Simulation summary

A C atom (in C2H5O; bonded to 3 H and C) of reacted EtOH (split into C2H5O (on Ti) and H (on Ti)) on pristine Ti(0001) (0.84 nm⁻² coverage) was studied in PBEsol ΔSCF on r2SCAN+rVV10 geometries (remark: its lab check passed, but had no case like this; other products may be lower), where its C 1s binding energy (referenced to the Fermi level, calibrated to one measured line) equals 285.15 eV.
Within r2SCAN, Co substituting for Ni at the Σ5 (210)[001] symmetric tilt grain boundary in fluorite NiSi2 (substituting for Ni 1.9 Å from the boundary plane, one solute atom per 1.30 nm²) (remark: not checked against measurements) is found to have an impurity segregation energy with respect to a substitutional lattice site in bulk NiSi2 (negative if bound) of 0.13 eV.
Within RPBE at r2SCAN's lattice, the hydrogen–tantalum complex (H(i)–Ta(Hf)) in m-HfO2 (charge -1, C1 symmetry, local vibrational mode: the 2nd highest of 3) is found to have a harmonic vibrational frequency of 1276 cm^-1.
An O atom (bonded to 2 In and 1 Zn; to 2 In and 2 Zn without the defect; 2.88 Å from the defect) at an O vacancy (charge +2; the missing O was bonded to 3 In; nearest metals In at 2.0 Å, In at 2.3 Å, Zn at 3.3 Å, In at 3.3 Å and In at 3.6 Å) in amorphous indium zinc oxide with an atomic In:Zn ratio of 2:1 was studied in r2SCAN (remark: such values missed their lab check; a learned potential made the glass; the structure isn't a minimum in HSE06; includes a lasting rearrangement of the glass), where its C_Q(¹⁷O) equals 4.77 MHz and its EFG asymmetry parameter η equals 0.15.